Calculated properties

Q: What does SevenNet-l3i5 (machine-learned potential) give for FeCo2Ni (P2/m) (remark: without LO-TO splitting)?
A: The maximum zone-center phonon frequency (no LO-TO splitting) is 281 cm⁻¹.

Q: What does r²SCAN-L give for Nb3Ta2Mo4 (P-3m1)?
A: The cell volume per atom is 17.0 A^3/atom.